* a-InGaZnO (In:Ga:Zn = 1:2:1), O atom (neighbours Ga at 1.85 Å (which has 4 O), Ga at 1.87 Å (4 O), Zn at 1.92 Å (3 O); 2.66 Å from the defect) at an O vacancy holding one H (charge +1; as H on metal; the missing O was bonded to 2 In, 1 Ga and 1 Zn; nearest metals Zn at 2.0 Å, In at 2.2 Å, In at 2.3 Å, Ga at 2.5 Å and In at 3.3 Å): LAK ΔSCF on r2SCAN geometries (remark: not checked against measurements; a learned potential made the glass; without the cell's charged background, about 0.2 eV higher per unit of positive charge) core-level O 1s binding-energy shift (relative to its element's mean in the defect-free film) 0.37 eV
* TeO2 (amorphous), reaction Te-O + NH3 → Te-NH2 + H-O of one molecule with one Te-O bond, one bond chosen as representative, 1.99 Å long, coordination 4 O at the attacked Te and 2 Te at the leaving O, angle at that O 126°: r2SCAN+rVV10 (remark: a learned potential made the glass; a higher saddle may lie on the way) zero-point correction to the transition-state energy (relative to the free gas and the empty glass) 0.03 eV
* bixbyite diindium trioxide [Ia-3, #206], hafnium-on-indium substitution paired with interstitial oxygen, charge 0, spin 1/2, on the In site with 6 O at a mean 2.19 Å, about C1 symmetry, nucleus: Hf with 7 O at 2.01 to 2.21 Å, part of the defect, 2.01 Å from the atom with the most spin: hybrid DFT (HSE06) (remark: this charge is never the stable one; the isotropic part lacks core polarization) principal ¹⁷⁷Hf hyperfine value (smallest in size) -22.1 MHz, principal ¹⁷⁷Hf hyperfine value (middle in size) -22.3 MHz, principal ¹⁷⁷Hf hyperfine value (largest in size) -24.1 MHz
* 4H-SiC [P63mc], Sc on Si's site next to Sc on Si's site, on the quasi-cubic site of Si and the quasi-cubic site of Si, net spin 1 μB at charge -1 and 0 μB at charge -2: hybrid DFT (HSE06) (remark: the pair isn't bound at some charges; from an extrapolated curve; such barriers missed their lab check, and real ones can be far lower) classical capture barrier from the configuration-coordinate curves (hole capture at charge -2) 0.34 eV
* reaction Ir(hfac)(CO)2* + H* → Ir(CO)2* + Hhfac* on Ir(211) precovered with 5.5 H per nm², 1.82 nm² cell, Hhfac: hexafluoroacetylacetone (enol), hfac: hexafluoroacetylacetonate: r2SCAN+rVV10//rev-vdW-DF2 (remark: the same calculation in rev-vdW-DF2 missed its lab check on clean surfaces' barriers; the clean surface's value is doubtful; the clean surface's cell may differ in width) energy of the transition state less that on the clean surface, both relative to the gas 1.14 eV
* HF2⁻-mediated Ge–Si bond scission in the SiGe model cluster Ge(OH)F2-SiH3 in water, associative pathway, 3 additional explicit waters, etchant concentration 1 mol/L: ωB97M-V/C-PCM//B3LYP-D4 (remark: this method missed its lab check; no saddle was found, so a constrained structure stands in for it) Gibbs energy of the first transition state relative to the separated reactants (Ge-F forms, 25 °C) 25.7 kJ/mol
* gaseous Sn(OH)2, name: dihydroxotin: binary-encounter-Bethe (BEB) theory on G0W0 levels//ωB97X-D3(BJ) (remark: not checked against measurements) total electron-impact ionization cross section at 70 eV 8.10 Å², total electron-impact ionization cross section at 100 eV 7.94 Å², total electron-impact ionization cross section at 200 eV 6.42 Å², total electron-impact ionization cross section at 500 eV 3.83 Å², total electron-impact ionization cross section at 1000 eV 2.34 Å²
* β-gallium sesquioxide [C2/m, #12], rhodium-on-gallium substitution, charge +1, spin 1/2, on the Ga site with 6 O at a mean 2.00 Å, about Cs symmetry, nucleus: O with 2 Ga at 1.86 to 1.98 Å and 1 Rh at 1.97 Å, 1.97 Å from the atom with the most spin, mean of 2 alike: hybrid DFT (HSE06) net p spin on the atom (in its PAW sphere) 0.030 electrons
* amorphous Ni72Al18N10, melt-quenched, begun with parallel moments, atoms at rest: LDA + Kubo-Greenwood on PBEsol geometries (remark: the same calculation in PBEsol missed its lab check on glasses; a learned potential made the glass) residual resistivity of one spin channel alone (spin parallel to the starting moments) 250 μΩ cm, residual resistivity of one spin channel alone (spin antiparallel to the starting moments) 250 μΩ cm
* the aqueous oxidation of the Si-Si bond of Si(SiH3)F2-SiH3 (a cluster model of silicon) by H2O2, no further explicit waters, etchant at 1 mol/L, one-step oxidation: ωB97M-V/C-PCM//B3LYP-D4 (remark: this method missed its lab check; a closed shell was kept, though an open one is lower; probably too high, as this functional overestimates saddles with a long O-O bond) Gibbs energy of the transition state relative to the separated reactants (2 Si-O bonds form, Si-Si breaks, O-O breaks and H transfer, 25 °C) 138.4 kJ/mol
* single Ti atom adsorbed on the Ag(111) surface at a biaxial tensile strain of 3%: transition-state theory on PBEsol with r2SCAN+rVV10's prefactor (remark: not checked against measurements; only a scale, as the barrier is under 3 kT) rate per path of hopping in the easiest direction (25 °C) 6.6e+11 s⁻¹, rate per path of hopping in the easiest direction (100 °C) 8.2e+11 s⁻¹, rate per path of hopping in the easiest direction (250 °C) 1.1e+12 s⁻¹, rate per path of hopping in the easiest direction (400 °C) 1.2e+12 s⁻¹
* a-InGaZnO (In:Ga:Zn = 10:1:1), O atom (bonded to 3 In and 1 Zn; 2.82 Å from the defect) at an O vacancy (charge 0; the missing O was bonded to 3 In and 1 Ga; nearest metals Ga at 1.5 Å, In at 2.2 Å, In at 2.2 Å, In at 2.8 Å and In at 3.6 Å): DFT (r2SCAN) (remark: not checked against measurements; a learned potential made the glass; the structure isn't a minimum in HSE06; includes a lasting rearrangement of the glass; with the core hole its sign may differ) initial-state O 1s binding-energy shift (relative to its element's mean in the defect-free film) 0.50 eV, initial-state O 1s binding-energy shift (relative to the same atom without the defect) -0.28 eV
* anatase titanium(IV) oxide [I41/amd, #141], chromium-on-titanium substitution, q = +1, S = 1/2, approximate Cs symmetry: r2SCAN on HSE06 geometries net spin on all the Cr atoms 1.10 electrons, net spin on all the O atoms -0.14 electrons, net spin on all the Ti atoms 0.04 electrons
* amorphous indium gallium oxide with an atomic In:Ga ratio of 1:5, In atom (with a share of the trapped electrons; neighbours O at 2.12, 2.13, 2.13 and 2.51 Å; nearest metal Ga at 2.53 Å; 3.01 Å from the defect) at interstitial H (charge -1; as a hydroxyl; nearest metals Ga at 2.2 Å, Ga at 2.4 Å, In at 2.7 Å, In at 3.0 Å and Ga at 3.2 Å): DFT (r2SCAN) (remark: a learned potential made the glass; metals trap two of the electrons, and in HSE06 such forms are almost never as stable as charge +1; includes a lasting rearrangement of the glass) gain of s electrons in the atom's sphere (relative to the same atom without the defect) 0.15
* overall reaction WO2Cl2(g) + 3 CH3CH(CH3)OH(g) → W(s) + 3 CH3C(CH3)O(g) + 2 HCl(g) + 2 H2O(g): rev-vdW-DF2 (remark: this method missed its lab check, putting depositions too far uphill) electronic reaction energy 2.99 eV, reaction free energy with each gas at 1 bar (200 °C) 0.38 eV, reaction free energy with each gas at 1 bar (300 °C) -0.09 eV, reaction free energy with each gas at 1 bar (400 °C) -0.55 eV
* gaseous TaCl4(OPh), name: tetrachloro(phenoxo)tantalum: binary-encounter-Bethe (BEB) theory on G0W0 levels//ωB97X-D3(BJ) (remark: not checked against measurements) total electron-impact ionization cross section at 10 eV 0.170 Å², total electron-impact ionization cross section at 12 eV 1.03 Å², total electron-impact ionization cross section at 15 eV 4.77 Å², total electron-impact ionization cross section at 20 eV 12.4 Å², total electron-impact ionization cross section at 30 eV 22.8 Å², total electron-impact ionization cross section at 50 eV 31.2 Å²
* bare TiN(100), surface Ti atom (bonded to 5 N, and to O of the adsorbate; 0.1 Å below the adsorbate-free surface's top heavy atom; one of 4 alike) beside the adsorbed product of the step CCTBA → CO* + C11H10Co2O5* (CCTBA dissociates at its Co-C bond), coverage 0.86 per nm²: r2SCAN ΔSCF on r2SCAN+rVV10 geometries (remark: its lab check passed, but had no case like this; its calibration, in a metal, may not carry over; the product may have lower forms) core-level Ti 2p3/2 binding energy (from the Fermi level, calibrated to one measured line) 455.01 eV
* amorphous gallium zinc oxide with an atomic Ga:Zn ratio of 1:2, O atom (bonded to 2 Ga and 1 Zn; 3.25 Å from the defect) at an O vacancy holding one H (charge +1; as H on metal; the missing O was bonded to 1 Ga and 3 Zn; nearest metals Ga at 1.8 Å, Zn at 2.3 Å, Zn at 2.4 Å, Zn at 2.5 Å and Zn at 3.6 Å): DFT (r2SCAN) (remark: not checked against measurements; a learned potential made the glass; without the cell's charged background, about 0.2 eV higher per unit of positive charge; with the core hole its sign may differ) initial-state O 1s binding-energy shift (relative to its element's mean in the defect-free film) -0.20 eV, initial-state O 1s binding-energy shift (relative to the same atom without the defect) -0.12 eV
* a Ge vacancy near the interface of SiO2 on relaxed Si0.25Ge0.75(001), 4.7 Å into the Si0.25Ge0.75 from interface 2, at a site bonded to 3 Ge + 1 Si: HISS (remark: one site in one model; includes a wider rearrangement of the stack; not converged with the cell's size; a broken-symmetry spin state; the same calculation in HSE06 missed its lab check) effective correlation energy U (charge -1) 0.45 eV, effective correlation energy U (charge -2) 0.39 eV, effective correlation energy U (charge -3) 0.34 eV
* the reaction ZnCl2* → ZnCl* + Cl* on Ru(0001) precovered with 15.7 Zn per nm², 1.02 nm² cell: rev-vdW-DF2 Zn-Cl distance in the transition state (breaking bond) 2.56 Å, magnitude of the transition state's imaginary frequency (rigid slab) 30 cm-1, net Bader charge on the adsorbate in the transition state -0.56 e, zero-point correction to the forward barrier -0.01 eV
* INT2 of the aqueous acid hydrolysis of the Si–O bond in the Si(OH)2F–OSi(OH)3 cluster (SiO2 model) with H3O⁺, 6 further explicit waters, etchant at 1 mol/L, associative path; at this point: adduct: B3LYP-D4/C-PCM Si-O distance (bond to the leaving group) 1.873 Å
* aqueous Ge(OH)-OGeOH + HF reaction (Ge–O cleavage, GeO cluster model), associative pathway, 3 additional explicit waters, etchant concentration 1 mol/L: ωB97M-V/C-PCM//B3LYP-D4 (remark: this method missed its lab check; no saddle was found, so a constrained structure stands in for it) Gibbs energy of the first transition state relative to the separated reactants (Ge-F forms and 2 H transfers, 25 °C) 28.3 kJ/mol, Gibbs energy of the fourth transition state relative to the separated reactants (Ge-O forms and Ge-O breaks, 25 °C) -10.2 kJ/mol
* amorphous gallium zinc oxide with an atomic Ga:Zn ratio of 5:1, Zn atom (bonded to 4 O; 3.84 Å from the defect) at an O vacancy (charge 0; the missing O was bonded to 3 Ga and 1 Zn; nearest metals Ga at 1.4 Å, Ga at 1.8 Å, Zn at 2.6 Å, Ga at 2.8 Å and Ga at 3.5 Å): HSE06 on r2SCAN geometries (remark: such values missed their lab check; a learned potential made the glass; includes a lasting rearrangement of the glass) quadrupole coupling C_Q of ⁶⁷Zn -12.3 MHz
* monoclinic hafnium(IV) oxide [P21/c, #14], scandium-on-hafnium substitution paired with an yttrium-on-hafnium substitution, charge -1, spin 1/2, about C1 symmetry, nucleus: O with 3 Hf at 2.04 to 2.18 Å, 2.7 Å from the atom with the most spin: hybrid DFT (HSE06) (remark: this charge is never the stable one) principal ¹⁷O hyperfine value (smallest in size) -1.19 MHz, principal ¹⁷O hyperfine value (middle in size) -1.61 MHz, principal ¹⁷O hyperfine value (largest in size) -28.2 MHz, core-polarization part of the isotropic ¹⁷O hyperfine coupling 7.46 MHz
* supported Pd_4 cluster on bare TaC(100), most stable configuration found, no reaction with the surface: r2SCAN+rVV10 (remark: this method missed its lab check; this method wrongly makes the bulk metal magnetic) energy per atom relative to the bulk metal 0.32 eV
* InSb (F-43m) with S on 6.25% of the Sb sites (9.0×10²⁰ cm⁻³), periodic array of neutral dopants, at the undoped r2SCAN+rVV10 lattice, no spin-orbit coupling: HSE06 on r2SCAN geometries (remark: this method missed its lab check) calculated change in the band gap (undoped host with as many electrons in jellium) -0.036 eV
* fluorinated monoclinic ZrO2(-111) surface at a F coverage of 18.0 nm⁻², reaction Zr* + 4 F* + 3 Hacac(g) → Zr vacancy + ZrF(acac)3(g) + 3 HF(g) at a top Zr atom (originally bonded to 6 F; already out on the surface, 6.4 Å from its lattice site), restructured surface, 1.33 nm² supercell: rev-vdW-DF2//r2SCAN+rVV10 (remark: r2SCAN+rVV10 missed its lab check on which materials etch; the surface has many rebuilt forms, and lower ones may exist; the surface is metastable, as it has a lower form) overall reaction energy per atom removed 2.11 eV
* interstitial Tl atom in fluorinated silicate glass (SiOF) containing 7% F, ground-state site in each structural model, averaged over models: PBEsol on r2SCAN geometries (remark: not checked against measurements; the glass is a bond-switching model; a charge between them is left out, as it didn't stay on the guest; inside a band) transition level above valence band (+3/+1) -1.77 eV
* Os2Al3 [I4/mmm]: PBEsol on rescaled r2SCAN geometries (remark: not checked against measurements) bulk ballistic conductance per area at 300 K (along [010]) 0.558 ×10¹⁵ S/m²
* WN [Pm-3m], Cd on W's site, rich limits set by the pure elements or spontaneous vacancies, ignoring other compounds: optB86b-vdW on r2SCAN geometries (remark: not checked against measurements) solution energy (W-rich, Cd from bulk Cd) 4.27 eV, solution energy (N-rich, Cd from bulk Cd) 3.19 eV
* clean Re(0001), reaction NH3 → NH2* + H* (dissociative adsorption), 1.05 nm² simulation cell: transition-state theory on r2SCAN+rVV10 (remark: this method missed its lab check on barriers) log10 of the rate of crossing the barrier in s⁻¹ (from the gas at 1 Torr, per free site, 300 °C) 3.7, log10 of the rate of crossing the barrier in s⁻¹ (from the gas at 1 Torr, per free site, 400 °C) 3.6, log10 of the rate constant of crossing the barrier in s⁻¹ (from the adsorbed state, 100 °C) -0.6, log10 of the rate constant of crossing the barrier in s⁻¹ (from the adsorbed state, 200 °C) 2.2, log10 of the rate constant of crossing the barrier in s⁻¹ (from the adsorbed state, 300 °C) 4.0, log10 of the rate constant of crossing the barrier in s⁻¹ (from the adsorbed state, 400 °C) 5.3
* the product complex of the gas-phase protolysis YCp3 + HCl → YCp2Cl + CpH, singlet: ωB97M-V//ωB97X-D3(BJ) (remark: not checked against measurements) enthalpy at 298 K relative to the separated reactants -106.6 kJ/mol